First-principles data

r2SCAN+rVV10 gives the ligand transfer F* + BCl3 → Cl* + BFCl2, which hands Cl to a top Al atom (originally bonded to 2 O and 2 F) on fluorinated α-Al<sub>2</sub>O<sub>3</sub> (0001) surface with an F coverage of 10.2 nm⁻² (1.37 nm^2 surface supercell) (remark: not checked against measurements; the starting site has a lower form) an adsorption energy of the reactant in the initial state, negative when bound of -0.51 eV, a ΔE<sub>rxn</sub> (separated reactants → separated products) of -0.40 eV, a reaction energy with products still adsorbed, relative to the separated reactants of -0.77 eV and an energy to desorb the gaseous product of 0.36 eV. DFT-r2SCAN predicts that substitutional Cl on the C site complexed with a F interstitial defect in 4H-silicon carbide (at the k site of C, total magnetic moment 0 μ_B for q = +2 and 1 μ_B for q = +1) (remark: this method missed its lab check) has a (2+/1+) level relative to the valence band maximum of 1.79 eV and a (2+/1+) level's depth below the conduction band minimum of 0.82 eV. DFT-HSE06 gives substitutional Mn on the Ga site complexed with a Be interstitial defect in gallium nitride (GaN) (minimum-energy configuration at every charge state) (remark: the pair may not be bound; a charge isn't stable at this strain; not checked against measurements) an ε(+3/+2) − E<sub>VBM</sub> at +2% biaxial (001) strain of -0.089 eV. r2SCAN on HSE06 geometries predicts that substitutional Mg complexed with a monovacancy in diamond (carbon) (charge -1, spin 3/2, about C2h symmetry, nucleus: C with 4 C at 1.49 to 1.55 Å, 1.49 Å from the atom with the most spin, mean of 4 alike) (remark: the ground state is unsure; in a test radical the isotropic part was over 25% off the all-electron value) has a ¹³C Fermi contact term a of -5.38 MHz and an axial component b of the carbon-13 hyperfine tensor (A∥ = a + 2b) of 0.41 MHz. r2SCAN+rVV10 predicts that W/Ag(111) (single adatom, 3% biaxial tensile strain) (remark: not checked against measurements) has an E<sub>a</sub> for hopping along the fast-diffusion direction of 0.029 eV. DFT-r2SCAN predicts that model-3 Si dangling bond (back-bonds: 2 Si, 1 O) near SiO<sub>2</sub> on Si(001) (0.7 Å into the Si from interface 2, total charge -1, reaction: Si-H → H in one of that atom's back bonds) (remark: one path at one site in one model; a carrier stays in the bands, so the reacting atoms have another charge; only H's modes are counted, with one too many at the saddle; the same calculation in HSE06 missed its lab check) has a zero-point vibrational energy (ZPVE) correction to the forward barrier height, with H of -0.048 eV, a ZPE correction to the forward barrier (D) of -0.034 eV, a ZPVE correction to the reverse reaction barrier with H of -0.013 eV, a zero-point correction to the reverse barrier with deuterium of -0.009 eV, a ZPE correction to the reaction energy (H) of -0.035 eV and a zero-point energy correction to the reaction energy, with deuterium of -0.025 eV. r2SCAN+rVV10 gives atomic N adsorbed on α-cristobalite SiO2(101) with 4.9 Cl per nm² (coverage 0.61 per nm², reacted: NCl (with Cl from the surface, on Si)) (remark: not checked against measurements; other products may be lower) an energy of reactive adsorption from the gas phase, negative for exothermic adsorption of -1.43 eV. DFT-HSE06 gives Hg on Ti's site in rutile TiO2 [P42/mnm] (net spin 0 μB at charge +2 and 1 μB at charge +1) (remark: one charge is never the lowest (negative U); depends on the cell's size; the host also self-traps holes; such barriers missed their lab check, and real ones can be far lower) a classical hole-capture energy barrier from the crossing of the configuration-coordinate curves, initial charge +1 of 0.00 eV and a hole capture barrier from Marcus theory (initial charge state +1) of 0.00 eV. DFT-HSE06 predicts that a H interstitial defect complexed with interstitial O in monoclinic hafnium oxide (total magnetic moment 1 μB for q = +2 and 0 μB for q = +1, metastable configuration at q = +2) (remark: the pair isn't bound at some charges; one charge is only metastable; such values missed their lab check) has a ΔE<sub>rel</sub> at q = +2, initial geometry q = +1 of 0.51 eV, a Huang-Rhys parameter for charge state +2, from the relaxed geometry of charge state +1 of 13, an effective mode energy in charge state +2, one-dimensional +2/+1 configuration coordinate of 24 meV and an effective mode energy in charge state +1, one-dimensional +2/+1 configuration coordinate of 29 meV. G0W0@ωB97X-D3(BJ)//ωB97X-D3(BJ) predicts that gaseous TaCl4(NHMe) (name: tetrachloro(methylamido)tantalum) (remark: not checked against measurements) has a binding energy of the occupied level numbered 1 from the HOMO, degenerate sets counted once of 10.4 eV, a binding energy of the occupied level numbered 2 from the HOMO, degenerate sets counted once of 11.1 eV, a binding energy of the occupied level numbered 3 from the HOMO, degenerate sets counted once of 11.3 eV, a binding energy of the occupied level numbered 4 from the HOMO, degenerate sets counted once of 11.6 eV, a binding energy of the occupied level numbered 5 from the HOMO, degenerate sets counted once of 12.2 eV and a binding energy of the occupied level numbered 6 from the HOMO, degenerate sets counted once of 12.5 eV. DFT-HSE06 gives substitutional Sc on the Sn site in rutile tin dioxide (charge 0, spin 1/2, about Cs symmetry, nucleus: Sn with 6 O at 2.01 to 2.18 Å, 2.18 Å from the atom with the most spin) a ∫(ρ↑ − ρ↓) dV over the atom's Voronoi cell of -0.006 electrons, a N<sub>s</sub>↑ − N<sub>s</sub>↓ in the atom's PAW sphere of -0.003 electrons, a p-orbital spin population in the atom's PAW sphere of -0.006 electrons, a d-projected spin magnetization within the atom's PAW sphere of -0.003 electrons and a N<sub>f</sub>↑ − N<sub>f</sub>↓ in the atom's PAW sphere of 0.001 electrons. RPBE predicts that TiRuP [P-62m] (remark: not checked against measurements; the phonons aren't converged; the lattice has imaginary phonons at 295 K in one or more functionals) has a (ρ₀λ)_a, constant mean free path of 28.9 ×10⁻¹⁶ Ω m², a resistivity–mean free path product for transport along c, constant-λ approximation of 7.40 ×10⁻¹⁶ Ω m² and a directionally averaged resistivity–mean free path product, constant-λ approximation of 14.7 ×10⁻¹⁶ Ω m². LAK ΔSCF on r2SCAN geometries predicts that the metal atom (of those within 4 Å) whose 1s level changes most at interstitial H (charge +1) in amorphous multicomponent oxide with In, Ga and Zn cations in a mole ratio of 2:1:1 (remark: not checked against measurements; a learned potential made the glass; without the cell's charged background, about 0.2 eV higher per unit of positive charge; some sites include a lasting rearrangement of the glass) has a Ga 2p binding energy minus its mean value in the defect-free film (averaged over 7 Ga sites) of 0.29 eV, a Ga 2p BE shift vs. the defect-free film's Ga mean (lowest of 7 Ga sites) of -0.05 eV, a ΔBE(Ga 2p) relative to the Ga mean in the defect-free film (max of 7 Ga sites) of 0.84 eV, an In 3d binding energy minus its mean value in the defect-free film (averaged over 19 In sites) of 0.21 eV, an In 3d BE shift vs. the defect-free film's In mean (lowest of 19 In sites) of -0.17 eV and a ΔBE(In 3d) relative to the In mean in the defect-free film (max of 19 In sites) of 0.69 eV. DFT-r2SCAN gives cobalt (Co) [Fm-3m] (stretched along [100], otherwise unconstrained) (remark: past the first instability in PBEsol) a true stress at 15% tensile strain of 24.6 GPa, a true stress at 17.5% tensile strain of 27.0 GPa, a true stress at 20% tensile strain of 28.8 GPa, a true stress at 21.2% tensile strain of 29.3 GPa, a true stress at 21.9% tensile strain of 29.6 GPa and a true stress at 22.5% tensile strain of 30.0 GPa. DFT-r2SCAN predicts that substitutional Pd in hafnium (Hf) [P6<sub>3</sub>/mmc] has an atomic magnetic moment of palladium of 0 μB, a defect relaxation volume of -9.3 Å^3 and a minimum Pd-Hf distance of 3.06 angstrom. rev-vdW-DF2 gives H<sub>2</sub>* → 2 H* on the (110) facet of CoAl, Al/Co-terminated and precovered with 7.7 Cl per nm² (cell cross-section 0.91 nm^2) (remark: the program warned about an electronic state) a d<sub>TS</sub>(H–H) of the breaking bond of 0.97 angstrom, a rigid-slab imaginary frequency at the first-order saddle point, given as a positive number of 1090 1/cm, a Bader charge on the adsorbate in the transition state (net) of -0.34 e and a ZPE difference between transition state and initial state of -0.02 eV. harmonic transition-state theory on rev-vdW-DF2 gives the elementary step NiCl<sub>2</sub>* → NiCl* + Cl* on NiSi(111) (Ni/Si termination, Si precoverage 2.6 nm⁻²) (cell cross-section 1.16 nm^2) (remark: this method missed its lab check on clean surfaces' barriers; it may split as it lands) a log10 of the forward rate constant in s⁻¹ at 200 °C of 10.1, a log10 of the forward rate constant in s⁻¹ at 300 °C of 10.5 and a log10 of the forward rate constant in s⁻¹ at 400 °C of 10.8. PBEsol on HSE06 geometries gives substitutional Zn complexed with a Ni interstitial defect in silicon (Si) (charge 0, spin 1, about C3v symmetry, nucleus: Ni with 1 Zn at 2.30 Å and 6 Si at 2.48 to 2.59 Å, part of the defect and with the most spin) (remark: transition-metal guests' couplings missed their lab check; the ground state is unsure; the orbital term is left out, and may be large) a ⁶¹Ni anisotropic hyperfine coupling (A<sub>∥</sub> − A<sub>iso</sub>)/2 of -4.93 MHz. RPBE predicts that an isolated H adatom on Ir(110) (remark: the same calculation in r2SCAN+rVV10 missed its lab check on barriers) has an E<sub>a</sub> for hopping along the fast-diffusion direction of 0.122 eV and an E<sub>a</sub> for hopping along the second-fastest diffusion direction of 0.415 eV. r2SCAN+rVV10 predicts that the reaction Si-O + HBr → Si-Br + H-O of one molecule with one Si-O bond in amorphous HfSiO4 (at one 1.62 Å bond picked as typical, with the attacked Si bonded to 4 O, and the leaving O to 2 Si at an angle of 138° to the bond) (remark: this method missed its lab check on reaction energies; a learned potential made the glass; other bonds change too; the search is unsure in glasses with a metal) has a reaction free energy ΔG (T = 25 °C, p = 1 bar for each gas) of 1.30 eV, a reaction free energy ΔG (T = 400 °C, p = 1 bar for each gas) of 1.90 eV and a reaction free energy ΔG (T = 900 °C, p = 1 bar for each gas) of 2.66 eV. r2SCAN molecular dynamics gives one impact of a neutral 50 eV Ar atom on bare TiN(100) (incident at 30° from the normal, on a line that passes 0.06 Å from N at the top and 1.98 Å from Ti 0.2 Å below the top, slab at 0 K) (remark: one trajectory, not a mean) a kinetic energy of all atoms neither sputtered nor reflected at the end of the run (431 fs) of 7.23 eV, a final potential energy gain after 431 fs of 12.42 eV and an energy dissipated by the damping representing the surrounding solid by the end of the 431 fs run of 24.62 eV. rev-vdW-DF2 on r2SCAN+rVV10 geometries predicts that one H atom on free-standing monolayer h-BN with a four-atom hole (one N and its three neighbours) whose 6 rim atoms each carry one H (where it lands) has a net spin magnetic moment μ<sub>s</sub> of 1 μB. PBEsol at r2SCAN's lattice gives substitutional C on the O site complexed with substitutional Y on the Zr site in monoclinic zirconia (charge +3, at a 3-fold site of O, C1 symmetry, local vibrational mode: the highest of 3, mainly a stretch of O-C) (remark: its lab check passed, but had no case like this) a harmonic vibrational frequency of 1290 1/cm. DD-r2SCAN gives substitutional S on the O site in HZO (HfZrO<sub>4</sub>) [Pc] (O position, neighbour shell 2 Hf + 1 Zr averaging 2.11 Å, spin moment 0 μB at q = +4, 1 μB at q = +3, metastable at q = +4) (remark: it has rearranged away from the named sites; one charge is never the lowest (negative U); such values missed their lab check) a 0 K emission peak width (FWHM) for capture of a CBM electron by the +4 charge state of 0.57 eV.